Computed values

KGaS$_{2}$ in C2, monoclinic, ISPIN = 1 by PBE => density ρ 2.68 g/cm^3, cohesive energy 3.38 eV atom⁻¹